When the (0001) surface of Sb8 Se3 (R-3m, rhombohedral) is calculated with r²SCAN (remark: on (0001), next to Sb and Se), the barrier to splitting gaseous H2 in r2SCAN is 0.816 eV, the transition-state energy for splitting H2 in r2SCAN is 0.82 eV and the energy of H2's fragments side by side in r2SCAN is 0.45 eV.
When the (102) surface of As4 Be1 Ge2 Zn1 (I-42m, tetragonal) is calculated with r²SCAN (remark: on (102), nearest to As and Ge), the barrier to splitting gaseous H2 in r2SCAN is 0.365 eV and the transition-state energy for splitting H2 in r2SCAN is 0.36 eV.
When the (0001) surface of Ba1 O4 Pb3 (P-3m1, trigonal) is calculated with r²SCAN (remark: on (0001), nearest to Ba and O), the barrier to splitting gaseous H2 in r2SCAN is 0.927 eV.
When the (001) surface of Nd5 Rh8 Sn15 (Pm, monoclinic) is calculated with r²SCAN (remark: on the Sn side of (001), next to Rh), the barrier to splitting gaseous H2 in r2SCAN is 0.242 eV, the energy of H2's fragments side by side in r2SCAN is 0.08 eV and the transition-state energy for splitting H2 in r2SCAN is 0.24 eV.